WMoSe4, sheet, +4% biaxial strain in its plane by LDA -> electron affinity 4.42 eV